First-principles data

compound & space group & case & method & result \\
\hline
triclinic As2Cd2CuO8 & P-1, triclinic & - & hybrid DFT (HSE06) & theoretical band-gap energy 3.59 eV \\
rhombohedral CuInLaPd & R3m, rhombohedral & with the lattice vectors of LaPtPdIn & DFT (LDA) & density of electronic states g(E) within roughly 0.2 eV on either side of the Fermi level 0.732 states/eV per atom; average band velocity magnitude at E_F 4.372 10⁵ m/s \\
orthorhombic In2IrSr & Cmcm, orthorhombic & - & DFT (r2SCAN) & V/N 24.3 Å³ per atom \\
Hf2TiSiC4 & P3m1 & - & GLLB-SC & CBM effective mass 0.60 m_0 \\